Simulation summary

At the r²SCAN+rVV10 level, Br2Cs2GeI2 (No. 139) shows a shortest Ge–Br distance of 2.77 Å, a shortest Ge–I distance of 3.02 Å and a shortest Cs–Br distance of 3.74 Å. According to DFT (r2SCAN), lanthanum palladium antimonide (LaPd4Sb) (No. 65) has a shortest Pd–Sb distance of 2.66 Å and a shortest La–Pd distance of 3.03 Å. At the DFT (r2SCAN) level, ordered In0.5Ga0.5Sn (No. 123) shows a shortest Ga–Sn distance of 3.06 Å and a shortest In–Sn distance of 3.35 Å. At the DFT (r2SCAN) level, the Sc-Ni compound ScNi5 (No. 216) shows a distance between nearest nickel atoms of 2.32 Å and a shortest Sc–Ni distance of 2.75 Å. At the DFT (r2SCAN) level, potassium strontium neptunium oxide (KSr2NpO5) (No. 71) shows a shortest Np–O distance of 2.12 Å, a shortest Sr–O distance of 2.42 Å and a shortest K–O distance of 3.12 Å. According to DFT (r2SCAN), iron zinc silicide (Fe9ZnSi2) (No. 139) has a distance between nearest iron atoms of 2.43 Å, a shortest Fe–Si distance of 2.44 Å and a shortest Fe–Zn distance of 2.53 Å. According to DFT (r2SCAN), Y3RuIn5 (P-62m) has a shortest Ru–In distance of 2.86 Å, a shortest Y–Ru distance of 2.90 Å and a distance between nearest indium atoms of 2.91 Å. At the DFT (r2SCAN) level, LaRu2Si2N (I4/mmm) shows a shortest Si–N distance of 1.74 Å, a shortest Ru–Si distance of 2.34 Å and a shortest La–N distance of 2.90 Å. According to DFT (r2SCAN), Cs2O16S3U2 (No. 113) has a shortest S–O distance of 1.44 Å, a shortest U–O distance of 1.76 Å and a shortest Cs–O distance of 3.10 Å. At the DFT (r2SCAN) level, N2PaTeY (No. 107) shows a shortest Pa–N distance of 2.19 Å, a shortest Y–N distance of 2.31 Å and a shortest Y–Te distance of 3.47 Å. At the r²SCAN+rVV10 level, C9H21Cl2N3OPt (P-1) shows a shortest N–H distance of 1.02 Å, a shortest H–C distance of 1.09 Å, a shortest C–O distance of 1.24 Å, a shortest N–C distance of 1.34 Å, a shortest N–Pt distance of 2.04 Å and a shortest Pt–Cl distance of 2.33 Å. At the DFT (r2SCAN) level, Sr2Ni2In (Cmmm) shows a distance between nearest nickel atoms of 2.35 Å, a shortest Ni–In distance of 2.82 Å and a shortest Sr–Ni distance of 3.10 Å. According to DFT (r2SCAN), FeNi14P (P4/mmm) has a shortest Ni–P distance of 2.43 Å, a distance between nearest nickel atoms of 2.45 Å and a shortest Fe–Ni distance of 2.46 Å. According to r²SCAN+rVV10, HgCdS2 (P21/m) has a shortest Hg–S distance of 2.45 Å and a shortest Cd–S distance of 2.47 Å. According to DFT (r2SCAN), As2Ca5O12Si (No. 19) has a shortest Si–O distance of 1.63 Å, a shortest As–O distance of 1.68 Å and a shortest Ca–O distance of 2.25 Å. According to r²SCAN+rVV10, cesium manganese sulfide (Cs5Mn2S6) (No. 15) has a shortest Mn–S distance of 2.18 Å and a shortest Cs–S distance of 3.33 Å. At the DFT (r2SCAN) level, iron nickel silicide (Fe5NiSi2) (No. 115) shows a distance between nearest iron atoms of 2.41 Å, a shortest Fe–Si distance of 2.42 Å and a shortest Ni–Si distance of 2.42 Å. At the DFT (r2SCAN) level, the Sc-Mo-Mn compound Sc2MoMn3 (No. 12) shows a shortest Mo–Mn distance of 2.57 Å, a distance between nearest manganese atoms of 2.61 Å and a shortest Sc–Mn distance of 3.03 Å. At the r²SCAN+U+rVV10 level, copper cobalt chloride (CuCoCl3) (No. 12) shows a shortest Cu–Cl distance of 2.21 Å and a shortest Co–Cl distance of 2.22 Å. At the DFT (r2SCAN) level, the Ba-In-Sn compound BaInSn4 (No. 216) shows a distance between nearest tin atoms of 3.16 Å, a shortest Ba–Sn distance of 3.73 Å and a shortest In–Sn distance of 3.74 Å. According to DFT (r2SCAN), CSbZr2 (No. 194) has a shortest Zr–C distance of 2.34 Å and a shortest Zr–Sb distance of 3.02 Å. At the r²SCAN+rVV10 level, rubidium gold thorium telluride (RbAuThTe3) (No. 63) shows a shortest Au–Te distance of 2.77 Å, a shortest Th–Te distance of 3.12 Å and a shortest Rb–Te distance of 3.63 Å. According to DFT (r2SCAN), the Sc-Pt-Ga compound Sc2PtGa2 (No. 127) has a distance between nearest gallium atoms of 2.49 Å, a shortest Pt–Ga distance of 2.59 Å and a shortest Sc–Ga distance of 2.73 Å. At the r²SCAN+U level, francium thallium vanadium fluoride (Fr2TlVF6) (No. 166) shows a shortest V–F distance of 1.95 Å, a shortest Tl–F distance of 2.70 Å and a shortest Fr–F distance of 3.30 Å.